a-InZnO (In:Zn = 5:1), O atom (bonded to 3 In; 3.63 Å from the defect) at an O vacancy (charge +2; the missing O was bonded to 3 In and 1 Zn; nearest metals Zn at 2.5 Å, In at 2.6 Å, In at 2.7 Å, In at 2.7 Å and In at 3.0 Å) / r2SCAN meta-GGA (remark: not checked against measurements; a learned potential made the glass; without the cell's charged background, about 0.2 eV higher per unit of positive charge; with the core hole its sign may differ) / initial-state contribution to the O 1s binding energy shift from the average over O atoms in the defect-free film: -0.30 eV / O 1s binding energy shift in the initial-state approximation, relative to the same atom without the defect: 0.21 eV
CHNH$_2$* → CHNH* + H* on Ru(10$\bar{1}$1) / optB88-vdW//rev-vdW-DF2 (remark: not checked against measurements) / energy of reaction with all species adsorbed separately: -0.73 eV